First-principles data

compound; space group; case; expt.; method; calculated band-gap energy [eV]
GeTa₃C₃Sn; Amm2; -; -; HISS; 0.0
Hg3Mg3S5Te; P3m1; -; -; PBEsol; 0.0
Ti6AgSn2; P-62m; -; -; HSE06; 0.0
ZnAg₂La; R3̄m; fixed SrAg₂Zn cell; -; HSE06; 0.0
TaHfNbC₃; Imm2; -; -; HSEsol; 0.0
cubic Cu₃N; -; -; optical gap 1.92 eV (anti-ReO3, UV-vis absorption); r2SCAN; 0.2
ordered Mg₀.₅Zn₀.₅Se₀.₅Te₀.₅; R3m; (0001) biaxial strain, ε = -1.6%; -; HSE06; 2.5
ScGaMgSe₂Te₂; C2; -; -; HSE06; 1.7